With r²SCAN, we obtain for the (310) face of tetragonal Ta3B2 [P4/mbm] a specific surface energy of 3.7 J/m2. Calculations on the (100) surface of MgCr2O4 [Fd-3m] with r2SCAN+U (remark: may be polar) yield a specific surface energy of 2.0 J/m2. With r2SCAN+rVV10, we obtain for the (11-26) face of rhombohedral MgSb2I2 [R3m] a specific surface energy of 0.5 J/m2. Calculations on the (131) face of monoclinic PdMgO3 [C2/m] with r2SCAN+rVV10 yield a specific surface energy of 1.5 J/m2. With r2SCAN+rVV10, we obtain for the (112) face of orthorhombic Hf2Si3 [Pmmn] a specific surface energy of 1.9 J/m2. Calculations on the (110) face of monoclinic Sn4GaInNa2 [P21] with r2SCAN+rVV10 yield a specific surface energy of 0.6 J/m2. With r²SCAN, we obtain for the (211) face of tetragonal TiZrPb2O6 [P4mm] a specific surface energy of 1.0 J/m2. With r²SCAN, we obtain for the (0001) face of rhombohedral GaLiP2S6 [R3] a specific surface energy of 0.0 J/m2. Calculations on the (100) surface of LiZnPSe4 [I-4] with r2SCAN+rVV10 yield a specific surface energy of 0.4 J/m2. Calculations on the (109) face of tetragonal W2TaSi6 [I4/mmm] with r²SCAN yield a specific surface energy of 2.4 J/m2. With GGA-PBEsol, we obtain for the (211) surface of Cs2HgCdF6 [Fm-3m] a specific surface energy of 0.4 J/m2. Calculations on the (201) face of orthorhombic Sn2Mn3Li3 [Cmmm] with r²SCAN yield a specific surface energy of 0.8 J/m2. With r²SCAN, we obtain for the (01-18) face of rhombohedral AlZnPSe [R3m] a specific surface energy of 0.7 J/m2. With r²SCAN, we obtain for the (10-10) face of trigonal Al3Tc3Hf2Sc4 [P-3m1] a specific surface energy of 2.0 J/m2. With r2SCAN+rVV10, we obtain for the (001) face of triclinic NiTl2As4Se8 [P-1] (spin polarisation off) a specific surface energy of 0.2 J/m2. Calculations on the (411) face of cubic SiO2 [I-43m] with r²SCAN yield a specific surface energy of 1.4 J/m2. Experimentally, SiO2 (amorphous) has a mean surface energy of 0.27 J/m² (surface enthalpy).